MgSc<sub>3</sub>O [Pm-3m] / DFT-PBEsol / energy of formation: -1.30 eV/atom
InAl<sub>2</sub>P<sub>2</sub>N [I-4m2] / DFT-PBEsol / mean electron mass: 0.08 m_e
HfSnPtS<sub>6</sub> [P3m1] / optB88-vdW / mean electron mass: 0.51 m_e
InGa<sub>2</sub>AlO<sub>6</sub> [R-3], +0.75% isotropic strain within the (0001) plane / DFT-r2SCAN / energy relative to the unstrained cell: 1.868 meV/atom / mean in-plane stress, positive in tension: 3.773 GPa